Nb2Pd3Se8 (space group Pbam) by r²SCAN+rVV10 => incompressibility 35 GPa
F1 H1 Mg1 O1 (space group No. 62) by r²SCAN => electron density-of-states effective mass 0.49 m_0, DOS effective mass m_d* for holes 5.66 m_0, minimum energy separation to the next conduction band for states near the CBM 1.52 eV, effective electron mass m_n* in the direction of lowest mass 0.49 m_0, largest principal value of the conduction-band effective mass tensor 0.50 m_0, energy separation between the CBM and the opposite-spin conduction band edge 0.00 eV
HoCrO3 (space group Pnma) by r²SCAN (remark: 4f moments left out) => highest magnetic moment on any atom 2.33 μB, magnetisation μ_0M 0.00 T, energy of the lowest non-ferromagnetic order relative to the ferromagnetic state -32 meV per magnetic atom [measured: ordered moment = 3.4 μB (for Ho, 4.2 K, ferromagnetic component only)]
O32 Rb2 Ta15 (space group No. 148) by r²SCAN => density 8.88 g/cc, decomposition energy ΔE_d (compound minus competing phases) -12 meV atom⁻¹, E_coh per atom 7.25 eV atom⁻¹, density of states at the Fermi energy 0.18 per eV per atom
PrLuO₃ perovskite by DD-RSH-CAM (remark: 4f levels left out) => calculated band gap 7.40 eV
Ga1 Gd2 O7 Sb1 (space group No. 74) by r²SCAN => total magnetic moment per atom 0.00 μB/atom
Ga2 P2 Sr1 (space group No. 166) by Boltzmann equation in r²SCAN => fractional contribution of intermode tunnelling to κ_ph at T = 300 K from the phonon Boltzmann equation in r2SCAN 0.98 %, lattice thermal conductivity anisotropy ratio κ_max/κ_min at 300 K (BTE, r2SCAN) 1.18, κ_lat along the lowest-conductivity axis (T = 300 K, BTE, r²SCAN) 9.88 W m⁻¹ K⁻¹, average relative linewidth ⟨Γ/ω⟩ at 300 K from the r2SCAN phonon Boltzmann equation 1.06 %, κ_l,avg at T = 300 K (r²SCAN) 11.0 W m⁻¹ K⁻¹
MgTa2O6 (space group Pbcn) by G0W0@r²SCAN (with r²SCAN's spin-orbit coupling added) => calculated smallest direct gap from G0W0 with spin-orbit coupling 6.49 eV, calculated G₀W₀+SOC gap difference E_g(direct) − E_g(fundamental) 0.04 eV
In1 S3 Sb1 (space group No. 11) by phonons at Γ and the response to a field (r²SCAN+rVV10) => static dielectric constant used in AMSET 65.6, effective polar-mode energy E_po 29 meV
C2 O6 Ti1 (space group No. 14) by Boltzmann equation in r²SCAN => average relative linewidth ⟨Γ/ω⟩ at 300 K from the r2SCAN phonon Boltzmann equation 8.55 %
BaGa (space group R-3m) by r²SCAN+rVV10 => volume per atom 38.6 A^3/atom
Hg2 Pd5 Y1 (space group No. 139) by r²SCAN, from the optical spectrum => Drude plasma energy ħω_p 3.60 eV